Simulation summary

With r2SCAN, we obtain for the magnesium molybdenum sulfide MgMo<sub>6</sub>S<sub>8</sub> (No. 148) a magnetic moment of 0.00 Bohr magnetons per atom.

With rev-vdW-DF2, we obtain for SbTe2 (P-3m1) a magnetic moment of 0.00 Bohr magnetons per atom.

Calculations on the rubidium bismuth arsenide Rb<sub>3</sub>Bi<sub>2</sub>As<sub>5</sub> (No. 76) with r2SCAN+rVV10 yield a magnetic moment of 0.00 Bohr magnetons per atom.

With r2SCAN+rVV10, we obtain for GaCCl<sub>6</sub>F (No. 2) a magnetic moment of 0.00 Bohr magnetons per atom.

With r2SCAN, we obtain for NH4Ga3F9 (P63mc) a magnetic moment of 0.00 Bohr magnetons per atom.

Calculations on InSbSiO<sub>6</sub> (No. 149) with HSE06 yield a magnetic moment of 0.00 Bohr magnetons per atom.

With r2SCAN, we obtain for HfTi5B4N4 (R-3m) a magnetic moment of 0.00 Bohr magnetons per atom.

With r2SCAN, we obtain for PdSi<sub>3</sub>P<sub>4</sub> (No. 215) a magnetic moment of 0.00 Bohr magnetons per atom.

With r2SCAN+rVV10, we obtain for the yttrium hafnium sulfide YHf<sub>3</sub>S<sub>6</sub> (No. 141) a magnetic moment of 0.00 Bohr magnetons per atom.

With r2SCAN+rVV10, we obtain for the magnesium beryllium telluride MgBe<sub>3</sub>Te<sub>4</sub> (No. 31) a magnetic moment of 0.00 Bohr magnetons per atom.

Calculations on Li2BiSbSe4 (C2) with r2SCAN+rVV10 yield a magnetic moment of 0.00 Bohr magnetons per atom.

Calculations on Zn2GeSiP4 (I-4) with HSE06 yield a magnetic moment of 0.00 Bohr magnetons per atom.

With r2SCAN+rVV10, we obtain for the strontium lanthanum bismuth bromide Sr<sub>15</sub>LaBi<sub>12</sub>Br<sub>4</sub> (No. 139) (remark: the magnetic order is undecided) a magnetic moment of 0.00 Bohr magnetons per atom.

Calculations on Cd<sub>2</sub>AsI (No. 115) with r2SCAN+rVV10 yield a magnetic moment of 0.00 Bohr magnetons per atom.

Calculations on the cobalt manganese indium oxide CoMnIn<sub>2</sub>O<sub>6</sub> (No. 146) with r2SCAN+U yield a magnetic moment of 0.60 Bohr magnetons per atom.

With r2SCAN+rVV10, we obtain for the hafnium tin sulfide Hf<sub>3</sub>Sn<sub>5</sub>S<sub>12</sub> (No. 166) a magnetic moment of 0.00 Bohr magnetons per atom.

With r2SCAN+rVV10, we obtain for Bi<sub>3</sub>AsTe<sub>3</sub> (No. 11) a magnetic moment of 0.00 Bohr magnetons per atom.

With r2SCAN+rVV10, we obtain for the cesium magnesium antimonide Cs<sub>4</sub>MgSb<sub>2</sub> (No. 166) a magnetic moment of 0.00 Bohr magnetons per atom.

Calculations on Zn10Ge4Si5P16Te4 (I-4) with r2SCANh yield a magnetic moment of 0.00 Bohr magnetons per atom.

Calculations on chalcopyrite CdGeP<sub>2</sub> (No. 122) with r2SCAN yield a magnetic moment of 0.00 Bohr magnetons per atom.

Calculations on Ge<sub>4</sub>SiO<sub>4</sub>Te<sub>2</sub>S<sub>4</sub> (No. 82) with r2SCANh yield a magnetic moment of 0.00 Bohr magnetons per atom.

Calculations on Sr2HfO4 (Pbca) with r2SCAN yield a magnetic moment of 0.00 Bohr magnetons per atom.

With r2SCAN, we obtain for the thallium bismuth telluride TlBiTe<sub>2</sub> (No. 160) a magnetic moment of 0.00 Bohr magnetons per atom.

With r2SCAN, we obtain for W<sub>2</sub>RhPt<sub>3</sub> intermetallic (No. 25) a magnetic moment of 0.00 Bohr magnetons per atom.

Calculations on Mo<sub>2</sub>SiS<sub>6</sub> (No. 164) with optB86b-vdW yield a magnetic moment of 0.00 Bohr magnetons per atom.

With r2SCAN, we obtain for Fe3Pd (Fm-3m) a magnetic moment of 2.31 Bohr magnetons per atom.

Calculations on ScHf<sub>2</sub>ZrOs<sub>4</sub> intermetallic (No. 139) with r2SCAN yield a magnetic moment of 0.00 Bohr magnetons per atom.

Calculations on AlGa<sub>2</sub>ZnLaP<sub>4</sub>O (No. 156) with PBEsol yield a magnetic moment of 0.00 Bohr magnetons per atom.

Calculations on Cu<sub>3</sub>AgZn<sub>4</sub> intermetallic (No. 139) with r2SCAN yield a magnetic moment of 0.00 Bohr magnetons per atom.

Calculations on calcite-type TiBO<sub>3</sub> with r2SCAN yield a magnetic moment of 0.20 Bohr magnetons per atom.

With r2SCAN, we obtain for CoBO<sub>3</sub> (No. 182) a magnetic moment of 0.00 Bohr magnetons per atom.

With HSE06, we obtain for Zr3GeO8 (I-42m) a magnetic moment of 0.00 Bohr magnetons per atom.